First-principles data

[r2SCAN] GaIr3Si4Y2 in P-4m2, tetragonal, Cd on the Ga site, 1 in 4: lattice constant a = 4.108 Å, lattice constant c = 10.06 Å, mean distance from the doped site to its 4 nearest neighbours = 2.599 Å, change in volume per atom = 0.837 %
[optPBE-vdW] GeTaW in P31m, trigonal, Nb on the Ta site, 1 in 9 (remark: doubtful: it includes the strain energy of another functional's geometry): substitution energy = -0.20 eV
[r2SCAN] Ca3O5S in Imm2, orthorhombic: shear modulus (Hill average) = 36.43 GPa, Young's modulus (Hill average) = 94.46 GPa, Poisson's ratio (Hill average) = 0.296, longitudinal speed of sound in a polycrystal = 6.493 km/s, transverse speed of sound in a polycrystal = 3.493 km/s, elastic Debye temperature = 477.8 K
[r²SCAN+D3(BJ)] BiI2LaO2 in P4mm, tetragonal: volume = 25.5 Å³ per atom
[PET-OMAD-S (machine-learned potential)] ordered SnSi2.5Ge0.5C in Cm, monoclinic: volume = 17.8 Å³ per atom
[rVV10] SeS in P212121, Cl substituting for S (site 2 of 2), 1 in 16: lattice constant a = 6.743 Å, lattice constant b = 7.531 Å, lattice constant c = 8.383 Å, mean distance from the doped site to its 2 nearest neighbours = 2.757 Å, change in volume per atom = 1.207 %
[HSE06] ClLuO3Se (010) in Pnma, orthorhombic, 10.2 Å film: surface energy = 0.39 J/m²
[PET-MAD-S 1.6 (machine-learned potential)] Nb8As3P5 in Cmm2, neutral P vacancy (site 1 of 3), 32-atom cell, from the pure elements: formation energy = 4.08 eV
[PBEsol] SrPdZnGa in R3m, neutral Pd vacancy, 32-atom cell, from the pure elements: formation energy = 1.66 eV
[HSE03] VTeSe4 in C2/m, Bi substituting for Te, 1 in 6: net spin moment of the cell = 6.459 μB, largest spin moment on one atom = 1.693 μB
[SOGGA] AgLaPb (11-20) in P63mc, hexagonal, 9.7 Å film: computed band gap = 0.00 eV
[r²SCAN+SOC] Hf3ZrMo2Si4 in Amm2: formation energy = -0.82 eV per atom
[r2SCAN] ordered InP0.5As0.5 (010) in Pmc21, orthorhombic, 14.6 Å film: electron affinity = 4.18 eV
[AM05] NbSbSi (100) in P4/nmm, tetragonal, 7.3 Å film (remark: doubtful: it includes the strain energy of another functional's geometry): surface energy = 1.86 J/m²
[HSE06] Ag6InGa8 in R-3, neutral Ga-on-Ag antisite, 30-atom cell, from the pure elements (remark: doubtful: it includes the strain energy of another functional's geometry): formation energy = 0.28 eV
[r2SCAN] Hf2Zr2S3O3 in Cm: computed band gap = 0.00 eV